Computed values

Q: What does GGA-PBE give for rhombohedral lithium gallium diselenide (LiGaSe2) (R3m) (sheared by +1.2% between the [1-100] and [0001] axes)?
A: The E_strain is 0.115 meV per atom and the shearing stress is 0.119 GPa.

Q: What does PET-MAD-S 1.6 (machine-learned potential) give for HgZn3S2Te2 (P3m1) (-2% biaxial strain in the (0001) plane)?
A: The E_strain is 6.889 meV per atom and the average in-plane stress (σxx + σyy)/2 (tensile > 0) is -2.200 GPa.

Task: estimate the PET-OMAD-S (machine-learned potential) result for hexagonal zirconium thallium carbide (Zr2TlC) (P6_3/mmc) (biaxially strained by +3% in the (11-20) plane, cell otherwise fixed).
Answer: E_strain 25.37 meV per atom and average in-plane stress (σxx + σyy)/2 (tensile > 0) 7.026 GPa

Q: What does MACE-MPA-0+D3(BJ) (machine-learned potential) give for trigonal InGaSeTe (P-3m1) (+1% biaxial strain parallel to (0001))?
A: The E_strain is 1.123 meV per atom and the average in-plane stress (σxx + σyy)/2 (tensile > 0) is 0.602 GPa.